With r²SCAN+rVV10, we obtain for one Sn atom on free-standing monolayer 1H-MoS2 with two S vacancies, one in each face and as close as they can be (at the transition state for passing through) (remark: the spin state depends on the k-mesh; the top is a crossing of two electronic states) a Hirshfeld magnetic moment of Sn of 0.03 μ_B and a M_tot of 0 μ_B.

Calculations on one Sn atom on free-standing pristine monolayer 1T-ZrS2 (where it lands) with r²SCAN+rVV10 (remark: the spin state depends on the k-mesh) yield a Hirshfeld magnetic moment of Sn of 0.03 μ_B and a M_tot of 2 μ_B.

Calculations on one Sn atom on free-standing pristine monolayer 1T-HfSe2 (where it lands) with r²SCAN+rVV10 (remark: the spin state depends on the k-mesh) yield a Hirshfeld magnetic moment of Sn of 0.04 μ_B and a M_tot of 2 μ_B.

With r²SCAN+rVV10, we obtain for single Sn atom on free-standing graphene with a six-atom vacancy (one ring removed) whose 6 edge atoms are substituted by O (as adsorbed) (remark: the spin state depends on the k-mesh) a Hirshfeld magnetic moment of Sn of 0.89 μ_B and a M_tot of 1.73 μ_B.